Simulation summary

A pair made of H in an interstitial position and a P atom occupying a Si lattice site in sinoite (disilicon dinitride oxide) was studied in HSE (remark: P_Si–H_i(+2) is lower with its parts further apart; shallow levels aren't counted), where its highest stable charge state equals 2 e.